| crystal | symmetry | case | method | remark | result |
|---|---|---|---|---|---|
| Cs2TlRhCl6 | Fm-3m, No. 225 | - | PBEsol | - | lowest optical phonon at the zone centre (negative if imaginary) 32.83 cm⁻¹; mean electronic relative permittivity 5.255; long-wavelength refractive index (mean over directions) 2.292; birefringence (extraordinary less ordinary index) 0.000 |
| rock-salt CrC | - | (001)-plane biaxial strain: -1% | r²SCAN | doubtful | lowest optical phonon at the zone centre (negative if imaginary) 411.5 cm⁻¹ |
| AgAlPbTe4 | I-4, No. 82 | - | MACE-MPA-0 (machine-learned potential) | - | lowest optical phonon at the zone centre (negative if imaginary) 27.58 cm⁻¹ |
| Zr4O2SbS | P-6m2, No. 187 | - | SevenNet-l3i5 (machine-learned potential) | doubtful: it relaxed to a cell whose proportions differ from the given one's by over 8% | lowest optical phonon at the zone centre (negative if imaginary) 63.50 cm⁻¹ |